{"compound": "amorphous Al25.5Y11Si5.9O39.1N18.4", "method": "r2SCAN+rVV10", "remark": "a learned potential made the glass", "ε∞": 3.58, "static relative permittivity": 11.9}
{"compound": "amorphous Si35.7Ba2.7O37N24.7", "method": "r2SCAN+rVV10", "remark": "a learned potential made the glass", "ε∞": 2.94, "static relative permittivity": 6.88}
{"compound": "amorphous Zr17.5Bi13.6Nb3.8O65", "method": "r2SCAN+rVV10", "remark": "a learned potential made the glass", "ε∞": 5.05, "static relative permittivity": 28.4}
{"compound": "amorphous Si38.9Ba2.9O13.4N44.8", "method": "r2SCAN+rVV10", "remark": "a learned potential made the glass", "ε∞": 3.66, "static relative permittivity": 8.61}
{"compound": "amorphous Al27.9Sc10.2Si6.2O27.8N27.8", "method": "r2SCAN+rVV10", "remark": "a learned potential made the glass", "ε∞": 3.96, "static relative permittivity": 11.6}
{"compound": "amorphous La13.9Hf11.8Zr10O64.3", "method": "r2SCAN+rVV10", "remark": "a learned potential made the glass", "ε∞": 4.39, "static relative permittivity": 24.6}
{"compound": "amorphous Si58B21Ca21 oxynitride with 29% N", "method": "r2SCAN+rVV10", "remark": "a learned potential made the glass", "ε∞": 2.87, "static relative permittivity": 7.44}
{"compound": "amorphous InAsTeSe (atomic ratio In:As:Te:Se = 8:20:26:46)", "method": "r2SCAN+rVV10", "remark": "a learned potential made the glass", "ε∞": 10.8, "static relative permittivity": 20.1}
{"compound": "amorphous GaGeTeSe (atomic ratio Ga:Ge:Te:Se = 19:25:10:46)", "method": "r2SCAN+rVV10", "remark": "a learned potential made the glass", "ε∞": 10.6, "static relative permittivity": 18.6}
{"compound": "amorphous In60Sn40 oxide", "method": "r2SCAN+rVV10", "remark": "a learned potential made the glass", "ε∞": 4.44, "static relative permittivity": 16.1}
{"compound": "amorphous Ge24As15S32Te29", "method": "r2SCAN+rVV10", "remark": "a learned potential made the glass", "ε∞": 9.06, "static relative permittivity": 13.3}
{"compound": "amorphous Ta16.5Ti11Si3.1O69.4", "method": "r2SCAN+rVV10", "remark": "a learned potential made the glass", "ε∞": 4.51, "static relative permittivity": 20.8}
{"compound": "amorphous Si67N23H10 at 2.348 g/cm³", "method": "r2SCAN+rVV10", "remark": "a learned potential made the glass", "ε∞": 11.5, "static relative permittivity": 14.4}
{"compound": "amorphous B69Ca21Si10 oxide", "method": "r2SCAN+rVV10", "remark": "a learned potential made the glass", "ε∞": 2.45, "static relative permittivity": 5.78}
{"compound": "amorphous GeTeS (atomic ratio Ge:Te:S = 43:17:40)", "method": "r2SCAN+rVV10", "remark": "a learned potential made the glass", "ε∞": 9.23, "static relative permittivity": 17.0}
{"compound": "amorphous Zn30.4Si13O56.5", "method": "r2SCAN+rVV10", "remark": "a learned potential made the glass", "ε∞": 3.20, "static relative permittivity": 9.53}